Computed values

ZrIn6 (Fm-3m)
functional: PBEsol
calculated bandgap: 0.00 eV